[DFT-PBE] α-cristobalite-like CO2, (100) face, 6.0 Å film: E_vac − E_VBM = 8.63 eV
[LAK] KI (Fm-3m, No. 225), (001) face, 18.0 Å film: E_vac − E_VBM = 6.01 eV [experiment: KI (Fm-3m): ionisation energy 7.3 eV (photoemission threshold)]